Simulation summary

crystal & space group & system & theory & result \\
\hline
ScCo$_{3}$B & Pm$\bar{3}$m, cubic & - & DFT-PBEsol & minimum optical phonon frequency ω$_{min}$ at the Γ point (imaginary modes negative) 122.3 1/cm \\
Ba$_{2}$MgAu & P4/mmm, tetragonal & - & PET-MAD-S 1.6 (machine-learned potential) & minimum optical phonon frequency ω$_{min}$ at the Γ point (imaginary modes negative) 56.02 1/cm \\
InAl$_{5}$N$_{4}$P$_{2}$ & R3, rhombohedral & - & DFT-PBEsol & minimum optical phonon frequency ω$_{min}$ at the Γ point (imaginary modes negative) 119.9 1/cm \\
Si5CGe4 & R3m & -3% uniaxial strain along [0001], other dimensions held & DFT-r2SCAN & minimum optical phonon frequency ω$_{min}$ at the Γ point (imaginary modes negative) 63.52 1/cm \\
K$_{3}$NaN$_{4}$F$_{2}$ & Cm, monoclinic & - & DFT-r2SCAN & minimum optical phonon frequency ω$_{min}$ at the Γ point (imaginary modes negative) 89.53 1/cm \\
ZrSn$_{2}$S$_{5}$Se & P3m1, trigonal & with the lattice vectors of TiSn$_{2}$S$_{5}$Se & MACE-MPA-0+D3(BJ) (machine-learned potential) & minimum optical phonon frequency ω$_{min}$ at the Γ point (imaginary modes negative) 27.55 1/cm \\
Zn$_{4}$SnSiO$_{8}$ & F$\bar{4}$3m, cubic & - & PET-OMAD-S (machine-learned potential) & minimum optical phonon frequency ω$_{min}$ at the Γ point (imaginary modes negative) 79.95 1/cm; directionally averaged lattice thermal conductivity κ$_{L}$ at 300 K 4.088 W/(m K); mean κ$_{lat}$ of the monoisotopic crystal at T = 300 K 4.132 W/(m K) \\
RuAl2 & I4/mmm & -2.25% uniaxial strain along [110], other dimensions held & DFT-r2SCAN & minimum optical phonon frequency ω$_{min}$ at the Γ point (imaginary modes negative) 264.7 1/cm \\
ordered InSb$_{0.75}$P$_{0.25}$ & Cm, monoclinic & +1% uniaxial strain parallel to [001] & DFT-PBEsol & minimum optical phonon frequency ω$_{min}$ at the Γ point (imaginary modes negative) 26.57 1/cm \\
In$_{2}$Al$_{2}$N$_{3}$As & Pmm2, orthorhombic & with the lattice vectors of Ga$_{2}$Al$_{2}$N$_{3}$As & DFT-r2SCAN & minimum optical phonon frequency ω$_{min}$ at the Γ point (imaginary modes negative) 43.35 1/cm \\
Ir6Zn3ZrAl2 & Immm & +0.75% biaxial strain in the (100) plane & DFT-PBEsol & minimum optical phonon frequency ω$_{min}$ at the Γ point (imaginary modes negative) 84.14 1/cm \\
RbK2ReO4 & I-4 & +1.6% biaxial strain in the (001) plane, other dimensions held & SevenNet-0 (machine-learned potential) & minimum optical phonon frequency ω$_{min}$ at the Γ point (imaginary modes negative) 54.57 1/cm \\
Cs2Al2P2S & C2/m & +2% biaxial strain in the (001) plane & DFT-r2SCAN & minimum optical phonon frequency ω$_{min}$ at the Γ point (imaginary modes negative) 51.22 1/cm \\
Cs$_{2}$CdS$_{2}$ & Ibam, orthorhombic & - & DFT-r2SCAN & minimum optical phonon frequency ω$_{min}$ at the Γ point (imaginary modes negative) 42.09 1/cm; ⟨ε$_{∞}$⟩ 3.763; isotropically averaged refractive index n(λ → ∞) 1.940 \\
B19 MoIr & Pmma & -3% uniaxial strain along [001], other dimensions held & DFT-PBEsol & minimum optical phonon frequency ω$_{min}$ at the Γ point (imaginary modes negative) 108.8 1/cm \\
2H-BaNiO3 & - & -1.5% (10-10) biaxial strain & DFT-r2SCAN & minimum optical phonon frequency ω$_{min}$ at the Γ point (imaginary modes negative) 51.25 1/cm; ⟨ε$_{∞}$⟩ 5.575; isotropically averaged refractive index n(λ → ∞) 2.361 \\